{"formula": "α-quartz SiO2", "sg": "P3221", "case": "interstitial Ag, charge 0, spin 1/2, about C2 symmetry, nucleus: O with 2 Si at 1.63 to 1.64 Å and 1 Ag at 2.36 Å, 2.36 Å from the atom with the most spin, mean of 2 alike", "xc": "r²SCAN on HSE06 geometries", "remark": "this charge is never the stable one", "e²qQ/h for ¹⁷O [MHz]": -5.23, "Voronoi spin population of the atom [electrons]": 0.018}
{"formula": "O1 Zn1", "case": "Pt at the Zn position, charge +1, spin 1/2, about Cs symmetry, nucleus: O with 4 Zn at 1.97 to 1.98 Å, 5.2 Å from the atom with the most spin, mean of 2 alike", "xc": "DD-PBE0 on HSE06 geometries", "e²qQ/h for ¹⁷O [MHz]": 0.15, "Voronoi spin population of the atom [electrons]": 0.007}
{"formula": "hafnon (HfSiO4)", "case": "O monovacancy paired with an O monovacancy, charge -3, spin 1/2, about C1 symmetry, nucleus: O with 1 Si at 1.63 Å and 2 Hf at 2.11 to 2.19 Å, 2.19 Å from the atom with the most spin", "xc": "r²SCAN on HSE06 geometries", "e²qQ/h for ¹⁷O [MHz]": -3.62, "Voronoi spin population of the atom [electrons]": 0.049}
{"formula": "monoclinic HfO2", "case": "N at the O position paired with N at the O position, charge +1, spin 1/2, on the O site with 3 Hf at a mean 2.08 Å and the O site with 3 Hf at a mean 2.08 Å, about C1 symmetry, nucleus: O with 3 Hf at 2.05 to 2.11 Å, 2.72 Å from the atom with the most spin", "xc": "r²SCAN on HSE06 geometries", "e²qQ/h for ¹⁷O [MHz]": -0.73, "Voronoi spin population of the atom [electrons]": 0.021}